Simulation summary

monoclinic ZrO2 (P21/c), Ga on Zr's site next to Ta on Zr's site, charge +1, spin 1/2, about C1 symmetry, nucleus: Zr with 7 O at 2.04 to 2.30 Å, 2.3 Å from the atom with the most spin
functional: r2SCAN on HSE06 geometries
remark: a lower, rearranged state exists; the isotropic part lacks core polarization; in a test radical the isotropic part was over 25% off the all-electron value
Zr-91 spin-dipolar hyperfine constant A_dip (A∥ = A_iso + 2A_dip): 0.59 MHz